Simulation summary

According to DFT-HSE06, Ir1 O5 Rb4 in No. 79 has a theoretical smallest direct band-gap energy Eg,dir of 2.43 eV.
At the DFT-r2SCAN level, LaYPd4Ga2 in P-6m2 shows a worst-axis ρ0λ of 26.1 ×10⁻¹⁶ Ω m².
At the DFT-r2SCAN level, Al1 In4 Mg2 Sr1 in No. 166 shows an imaginary part of the dielectric constant due to interband transitions at 0.5 eV of 105, an imaginary part of the dielectric constant due to interband transitions at 0.75 eV of 98, an imaginary part of the dielectric constant due to interband transitions at 1 eV of 54, an imaginary part of the dielectric constant due to interband transitions at 1.25 eV of 42, an imaginary part of the dielectric constant due to interband transitions at 1.5 eV of 32 and an imaginary part of the dielectric constant due to interband transitions at 2 eV of 26.
At the DFT-r2SCAN level, 4H-silver in No. 194 shows a plasma energy of 8.98 eV, an rms Fermi velocity ⟨v_F²⟩^(1/2) of 14.2 ×10⁵ m/s, a ρ0λ product of 8.84 ×10⁻¹⁶ Ω m², a lowest plasma frequency ωp of 8.61 eV, a max. plasma freq. of 9.16 eV and a resistivity–mean free path product along the best axis of 8.32 ×10⁻¹⁶ Ω m². Experiment gives Ag (Fm-3m) a plasma energy of 8.81 eV.
At the DFT-r2SCAN level, Ba4 O5 Pu1 in No. 79 shows a formation energy of -2.77 eV per atom.
According to DFT-r2SCAN, Ga5 Mn2 Nb1 in No. 139 has a reflectivity for light of wavelength 450 nm of 52 %, a reflectivity for light of wavelength 550 nm of 53 %, a reflectivity for light of wavelength 633 nm of 55 % and a reflectivity for light of wavelength 650 nm of 56 %.
According to DFT-HSE06, Ir1 O6 Sr3 in No. 1 has a theoretical smallest direct band-gap energy Eg,dir of 1.92 eV.
According to DFT-r2SCAN, Ca1 Ge1 Pd2 Si1 in No. 129 has a Ge quadrupolar coupling constant CQ (absolute value) of 47.3 MHz, a highest NQR transition frequency for Ge of 7.89 MHz, a Vzz(Si) of -1.01 ×10²¹ V/m² and a ηQ(Si) of 0.00.
According to DFT-r2SCAN, Mn1 Pd3 Pt3 in No. 148 has a theoretical energy gap of 0.00 eV.
At the DFT-r2SCAN level, Ge1 La2 Zn5 in No. 63 shows a volume-normalised absorption cross-section of a small spherical particle in water over 400–700 nm of 14 μm²/μm³ and a volume-normalised absorption cross-section of a small spherical particle in water over 700–1350 nm of 5.3 μm²/μm³.
According to DFT-HSE06, Mn3O5F in P-1 has a theoretical energy gap of 0.00 eV.
According to r2SCAN+U, Fe1 O5 P1 Zn1 in No. 9 has a Néel temperature TN of 149 K, a MFA critical temperature Tc of 440 K, a Curie–Weiss temperature of -462 K, an energy width of the spin-wave spectrum of 45 meV, a maximum magnon velocity v_max of 23 km/s and a slowest spin-wave velocity vsw of 3.3 km/s.
At the DFT-r2SCAN level, Ca1 Pt4 Si2 in No. 136 shows a Bader volume averaged over Ca sites of 12.3 Å³, a Bader volume averaged over Pt sites of 20.2 Å³ and a Bader volume averaged over Si sites of 10.8 Å³.
At the r2SCAN+rVV10 shifted to the HSE06 gap level, C4H2O4 in No. 11 shows an index of refraction along b at a wavelength of 589 nm of 1.47, a refractive index at 589 nm for light polarized at 20° to a of 2.10 and a n(589 nm) at 20° from c of 2.11.
According to DFT-r2SCAN, Au2 Ba1 Ga5 in No. 71 has a density of states at the Fermi energy of 0.30 per eV per atom.
According to DFT-r2SCAN, Ca1 Pd2 Sn3 in No. 12 has a formation energy of -0.55 eV per atom.